Simulation summary

Formula & Space group & Functional & Result \\
\hline
Pd4PtAu3 & I4/mmm & r²SCAN & electronic density of states at the Fermi level N(E$_{F}$) 0.69 per eV per atom \\
Pb$_{2}$CuO$_{2}$Cl$_{2}$ & I4/mmm & r2SCAN+rVV10 shifted to the HSE06 gap & n$_{∞}$ 2.37; electronic dielectric constant 5.60; RI at 589 nm 2.52; long-wavelength birefringence 0.260; birefringence at a wavelength of 589 nm 0.391; lowest photon energy with direct absorption coefficient α$_{dir}$ ≥ 1 μm⁻¹ 2.86 eV \\